## bare Rh(111), surface Rh atom (bonded to 9 Rh, and to Al of the adsorbate; level with the adsorbate-free surface's top heavy atom) beside intact adsorbed AlMeCl2, coverage 1.01 per nm²
PBEsol ΔSCF on r2SCAN+rVV10 geometries results
remark: its lab check passed, but had no case like this
binding energy of the Rh 3d5/2 photoemission line (zero at the Fermi level, calibrated using one measured line): 306.79 eV
Rh 3d5/2 binding energy shift relative to the substrate peak: -0.43 eV